{"compound": "Ag5Pd3", "space_group": "Amm2", "method": "PET-OMat-S (machine-learned potential)", "remark": "without LO-TO splitting", "ω_max(Γ) [1/cm]": 182}